DFT results

LDA gives the In2SbSe (110) surface in P4/mmm (14.8 Å thick film) a density of states within about 0.2 eV of the Fermi level of 0.297 states/eV per atom.

vdW-DF-cx predicts that the NbSi (001) surface in P2_13 (10.0 Å thick film) has a density of states within about 0.2 eV of the Fermi level of 0.582 states/eV per atom.

LDA predicts that a (100)-oriented film of HfGe2 (~8 Å thick) has a density of states within about 0.2 eV of the Fermi level of 0.700 states/eV per atom.

r2SCAN gives the LaPdSb2 (100) surface in P4/nmm (6.7 Å thick film) a density of states within about 0.2 eV of the Fermi level of 0.725 states/eV per atom.

HSE06 gives YScPt2 in Fm-3m a density of states within about 0.2 eV of the Fermi level of 0.464 states/eV per atom and a mean Fermi velocity of 9.104 10⁵ m/s.

vdW-DF gives Sc2Rh4ZnSn in R-3m a density of states within about 0.2 eV of the Fermi level of 0.222 states/eV per atom.

r2SCAN predicts that the Ti2NbZn3 (110) surface in P4/mmm (4.0 Å thick film) has a density of states within about 0.2 eV of the Fermi level of 1.608 states/eV per atom.

HSE12s predicts that a (001)-oriented film of Ti2Co (around 10 Å thick, {100} surface in the parent cubic setting, substitutional Zr on the outermost Ti sites) has a density of states within about 0.2 eV of the Fermi level of 0.501 states/eV per atom, a spin polarisation near the Fermi level of 32.33 % and a largest spin moment on one atom of 1.836 μB.

r2SCAN gives Ir2CoZn in R3m a density of states within about 0.2 eV of the Fermi level of 0.682 states/eV per atom, a mean Fermi velocity of 4.327 10⁵ m/s, a spin polarisation near the Fermi level of -42.68 % and a largest spin moment on one atom of 2.100 μB.

v2-sregTM gives the Zr2Ag3 (110) surface in I4/mmm (4.7 Å thick film) a density of states within about 0.2 eV of the Fermi level of 0.867 states/eV per atom.

LDA gives the (100) surface of YRhAu2 in I4/mmm (4.0 Å film) (remark: doubtful) a density of states within about 0.2 eV of the Fermi level of 0.568 states/eV per atom.

PBEsol gives the ZrWMoN2 (010) surface in Cc (7.8 Å thick film) a density of states within about 0.2 eV of the Fermi level of 0.530 states/eV per atom.

N12-SX predicts that the Y2Pd2Au (100) surface in P4/mbm (7.4 Å thick film) (remark: doubtful) has a density of states within about 0.2 eV of the Fermi level of 0.348 states/eV per atom.

r2SCAN+D3(BJ)-ATM gives the Hf2TiN (100) surface in Immm (11.3 Å thick film) a density of states within about 0.2 eV of the Fermi level of 0.831 states/eV per atom.

PBEsol predicts that the Pd3Au2Al (010) surface in Cmmm (12.4 Å thick film) has a density of states within about 0.2 eV of the Fermi level of 0.280 states/eV per atom.

HSEsol gives the TaRu2 (101) surface in I4_1/amd (7.6 Å thick film) a density of states within about 0.2 eV of the Fermi level of 0.668 states/eV per atom.